Relaxed structures from a DFT study of HNMe2 adsorbed on bare monoclinic WO3(001)

They can include metastable forms and reference structures, such as a clean host or a free molecule. Learned potentials proposed many of the starting structures, and made any amorphous part.

A slab (C2H7NO96W32), relaxed in r2SCAN+rVV10 with the first 64 atoms held:
138
Lattice="10.4162 0 0 -0.0416 10.4161 0 0 0 37" pbc="T T F"
O 4.424 1.112 5
O 9.318 1.441 5.007
O 9.612 6.32 5
O 4.089 6.649 5.007
W 4.149 1.048 6.661
W 9.277 1.123 6.662
O 8.126 4.812 6.746
O 2.88 4.854 6.699
W 4.048 6.331 6.662
W 9.336 6.256 6.661
O 2.897 10.02 6.746
O 8.067 10.062 6.699
O 2.665 2.281 6.782
O 5.561 5.127 6.781
O 7.852 7.489 6.782
O 0.332 10.335 6.781
O 7.856 2.3 7.171
O 0.109 2.528 7.24
O 5.28 2.561 7.194
O 0.368 5.108 7.168
O 2.628 7.508 7.171
O 5.297 7.737 7.24
O 0.051 7.769 7.194
O 5.555 10.316 7.168
W 1.564 3.659 7.407
W 6.673 3.763 7.408
W 6.751 8.867 7.407
W 1.444 8.971 7.408
O 9.296 0.739 8.964
O 3.805 1.02 8.976
O 4.067 5.947 8.964
O 8.992 6.228 8.976
O 1.916 3.687 9.095
O 6.723 4.072 9.104
O 7.103 8.895 9.095
O 1.494 9.28 9.104
W 4.215 0.994 10.665
W 9.344 1.102 10.664
O 0.459 2.131 10.727
O 5.624 2.179 10.667
O 8.207 2.538 10.728
O 0.05 4.708 10.725
W 9.402 6.202 10.665
W 4.115 6.31 10.664
O 5.646 7.339 10.727
O 0.395 7.387 10.667
O 2.978 7.746 10.728
O 5.237 9.916 10.725
O 3.039 2.491 11.233
O 5.211 4.751 11.222
O 2.626 5.152 11.223
O 8.226 7.699 11.233
O -0.018 9.959 11.222
O 7.813 10.36 11.223
W 1.601 3.622 11.293
W 6.707 3.693 11.293
O 7.883 5.107 11.284
W 6.788 8.83 11.293
W 1.478 8.902 11.293
O 2.654 10.315 11.284
O 4.554 1.029 12.857
O 9.432 1.367 12.868
O 9.741 6.237 12.857
O 4.203 6.575 12.868
O 6.747 3.246 12.975
O 1.2 3.589 12.987
O 1.514 8.456 12.976
O 6.394 8.795 12.99
W 9.476 0.915 14.548
W 4.148 0.991 14.546
O 3.073 4.712 14.546
W 4.247 6.118 14.546
O 2.716 2.131 14.595
O 8.332 4.67 14.626
O 5.755 5.081 14.6
W 9.347 6.196 14.566
O 7.919 7.338 14.639
O 3.098 9.874 14.595
O 8.257 9.926 14.556
O 0.522 10.292 14.607
O 7.973 2.076 15.121
O 5.295 2.493 15.111
O 0.505 5.128 15.103
O 2.75 7.288 15.126
O 0.079 7.705 15.121
O 5.67 10.336 15.106
O 0.133 2.445 15.181
W 6.83 3.503 15.168
W 1.542 3.621 15.172
O 5.326 7.648 15.179
W 1.607 8.716 15.173
W 6.724 8.834 15.172
O 9.493 0.527 16.737
O 3.807 0.936 16.711
O 4.251 5.717 16.707
O 9.116 6.125 16.794
O 1.962 3.6 16.864
O 6.868 3.871 16.868
O 7.123 8.842 16.865
O 1.665 9.118 16.869
W 9.541 0.837 18.433
W 4.187 0.982 18.393
W 4.305 6.041 18.4
O 5.679 2.058 18.535
W 9.404 6.199 18.525
O 5.677 7.25 18.626
O 0.467 7.32 18.558
O 3.133 7.558 18.593
O 5.319 9.92 18.628
O 0.519 2.035 18.664
O 8.363 2.325 18.656
O 0.165 4.68 18.689
O 3.143 2.381 19.024
O 5.359 4.661 19.033
O 8.254 7.598 18.972
W 6.919 3.471 19.122
O 8.008 4.974 19.078
O 2.804 5.068 19.078
W 1.73 8.694 19.126
W 6.779 8.814 19.13
O 0.159 9.884 19.084
O 2.832 10.223 19.136
O 8 10.252 19.094
W 1.624 3.591 19.151
O 6.853 3.152 20.784
O 1.413 3.516 20.831
O 1.724 8.323 20.781
O 6.494 8.729 20.798
H 0.4 6.2 20.915
N 9.798 6.231 20.881
H 9.673 8.345 21.029
H 9.559 4.142 21.127
C 9.291 5.064 21.633
C 9.384 7.462 21.591
H 8.208 5.131 21.694
H 8.302 7.452 21.699
H 9.709 5.049 22.643
H 9.846 7.502 22.58

A slab (C2H7NO96W32), relaxed in r2SCAN+rVV10 with the first 64 atoms held:
138
Lattice="10.4162 0 0 -0.0416 10.4161 0 0 0 37" pbc="T T F"
O 4.424 1.112 5
O 9.318 1.441 5.007
O 9.612 6.32 5
O 4.089 6.649 5.007
W 4.149 1.048 6.661
W 9.277 1.123 6.662
O 8.126 4.812 6.746
O 2.88 4.854 6.699
W 4.048 6.331 6.662
W 9.336 6.256 6.661
O 2.897 10.02 6.746
O 8.067 10.062 6.699
O 2.665 2.281 6.782
O 5.561 5.127 6.781
O 7.852 7.489 6.782
O 0.332 10.335 6.781
O 7.856 2.3 7.171
O 0.109 2.528 7.24
O 5.28 2.561 7.194
O 0.368 5.108 7.168
O 2.628 7.508 7.171
O 5.297 7.737 7.24
O 0.051 7.769 7.194
O 5.555 10.316 7.168
W 1.564 3.659 7.407
W 6.673 3.763 7.408
W 6.751 8.867 7.407
W 1.444 8.971 7.408
O 9.296 0.739 8.964
O 3.805 1.02 8.976
O 4.067 5.947 8.964
O 8.992 6.228 8.976
O 1.916 3.687 9.095
O 6.723 4.072 9.104
O 7.103 8.895 9.095
O 1.494 9.28 9.104
W 4.215 0.994 10.665
W 9.344 1.102 10.664
O 0.459 2.131 10.727
O 5.624 2.179 10.667
O 8.207 2.538 10.728
O 0.05 4.708 10.725
W 9.402 6.202 10.665
W 4.115 6.31 10.664
O 5.646 7.339 10.727
O 0.395 7.387 10.667
O 2.978 7.746 10.728
O 5.237 9.916 10.725
O 3.039 2.491 11.233
O 5.211 4.751 11.222
O 2.626 5.152 11.223
O 8.226 7.699 11.233
O -0.018 9.959 11.222
O 7.813 10.36 11.223
W 1.601 3.622 11.293
W 6.707 3.693 11.293
O 7.883 5.107 11.284
W 6.788 8.83 11.293
W 1.478 8.902 11.293
O 2.654 10.315 11.284
O 4.554 1.029 12.857
O 9.432 1.367 12.868
O 9.741 6.237 12.857
O 4.203 6.575 12.868
O 6.72 3.26 12.979
O 1.209 3.589 12.99
O 1.498 8.468 12.978
O 6.39 8.795 12.987
W 9.451 0.922 14.547
W 9.333 6.186 14.548
O 8.257 9.914 14.533
W 4.152 0.98 14.55
O 2.723 2.129 14.623
O 3.068 4.722 14.578
O 8.316 4.666 14.588
W 4.221 6.144 14.568
O 7.905 7.334 14.622
O 3.092 9.88 14.61
O 0.513 10.3 14.633
O 5.731 5.096 14.672
O 7.953 2.078 15.073
O 5.286 2.495 15.139
O 0.486 5.126 15.11
O 2.723 7.304 15.084
O 0.056 7.702 15.132
O 5.686 10.346 15.097
O 0.124 2.446 15.175
W 6.809 3.514 15.169
W 1.537 3.617 15.176
O 5.315 7.671 15.176
W 1.572 8.727 15.179
W 6.728 8.833 15.173
O 9.399 0.558 16.696
O 9.022 6.099 16.723
O 3.861 0.881 16.752
O 4.165 5.888 16.802
O 1.94 3.585 16.868
O 6.934 3.855 16.871
O 7.134 8.84 16.868
O 1.658 9.081 16.884
W 4.207 0.941 18.441
W 9.49 0.867 18.391
W 9.394 6.149 18.406
W 4.274 6.105 18.541
O 0.503 2.014 18.597
O 5.687 2.028 18.576
O 0.445 7.254 18.556
O 5.719 7.269 18.629
O 8.356 2.354 18.67
O 0.123 4.67 18.659
O 3.082 7.564 18.776
O 5.311 9.882 18.767
O 5.381 4.62 18.912
O 8.331 7.575 19.005
O 0.092 9.879 18.981
O 3.125 2.337 19.052
W 6.902 3.504 19.13
W 1.61 3.551 19.143
O 2.77 4.997 19.065
O 7.974 10.273 19.081
O 8.037 5.01 19.155
W 1.631 8.724 19.16
W 6.835 8.778 19.163
O 2.789 10.2 19.165
O 6.808 3.207 20.797
O 1.32 3.461 20.809
O 1.444 8.453 20.82
O 6.65 8.65 20.843
N 4.578 6.195 20.916
H 5.596 6.229 20.933
H 4.508 4.09 21.128
H 4.265 8.285 21.084
H 3.083 4.959 21.716
C 4.168 4.978 21.651
C 4.099 7.379 21.659
H 3.035 7.266 21.84
H 4.622 7.468 22.614
H 4.588 4.983 22.66
